Calculated properties

crystal & symmetry & theory & remark & enthalpy of formation [eV atom⁻¹] & experiment \\
\hline
ZnAg$_4$Mg$_2$Ba & R$\bar{3}$m, #166 & r2SCAN+SOC & doubtful: it includes the strain energy of another functional's geometry & -0.1 & - \\
Ba2SnGeO6 & P21 & WC & doubtful: it includes the strain energy of another functional's geometry & -2.2 & - \\
In$_2$Sc$_4$O & I4/mmm, #139 & r2SCAN & - & -1.3 & - \\
Pd$_3$Pt$_2$Fe$_4$ & C2/m, #12 & PBEsol & - & -0.1 & - \\
Sn$_2$ZnPdSr & P4/nmm, #129 & MACE-MPA-0 (machine-learned potential) & - & -0.6 & - \\
Sr$_3$BaGe$_2$As$_4$ & P2$_1$, #4 & PBEsol+D3(BJ) & - & -0.9 & - \\
Ga$_5$NiIr$_6$ & Immm, #71 & PET-OMat-S (machine-learned potential) & - & -0.3 & - \\
tin dioxide & Fd$\bar{3}$m, #227 & MACE-MPA-0 (machine-learned potential) & - & -1.6 & SnO2 (rutile, P42/mnm): formation enthalpy -138.8 kcal/mol \\
IrKS$_2$ & P$\bar{3}$m1, #164 & PBEsol & - & -0.8 & - \\
NbTaCoSe$_6$ & Cm, #8 & r2SCAN+rVV10 & - & -0.7 & - \\
W$_4$S$_4$TeSe$_3$ & Cm, #8 & PET-MAD-S 1.6+D3(BJ) (machine-learned potential) & - & -0.7 & - \\
Al$_4$YLaCa$_2$Si$_4$ & C2/m, #12 & HSE06 & - & -0.5 & - \\
SnNi$_2$As & Pmmn, #59 & mBEEF & doubtful: it includes the strain energy of another functional's geometry & -0.4 & - \\
GaSiO$_3$ & P$\bar{3}$1m, #162 & r2SCAN & - & -2.5 & - \\
Pt$_4$BaSi$_4$ & I4/m, #87 & LDA & doubtful: it includes the strain energy of another functional's geometry & -0.9 & - \\
Be2Zn3Se5 & R3m & r2SCAN+SOC & doubtful: it includes the strain energy of another functional's geometry & -0.8 & - \\
SnPt$_2$U$_2$ & P4/mbm, #127 & SevenNet-0 (machine-learned potential) & - & -0.6 & - \\
Ti2Rh5Si & Pbam & rev-vdW-DF2 & doubtful: it includes the strain energy of another functional's geometry & -0.9 & - \\
Sc$_4$CP$_2$ & Pbam, #55 & SCAN+rVV10 & doubtful: it includes the strain energy of another functional's geometry & -1.2 & - \\
TaNb4Mn5 & P4/mmm & WC & doubtful: it includes the strain energy of another functional's geometry & -0.2 & - \\
BiSn$_2$SbSe$_5$ & Cm, #8 & rVV10 & doubtful: it includes the strain energy of another functional's geometry & -0.3 & - \\
Sn$_2$Ni$_8$Sb & Immm, #71 & N12 & doubtful: it includes the strain energy of another functional's geometry & -0.3 & - \\
KRbTiBrCl5 & Imm2 & SOGGA & - & -1.8 & - \\
Al$_2$SiTe & I$\bar{4}$2d, #122 & r2SCAN & - & -0.2 & - \\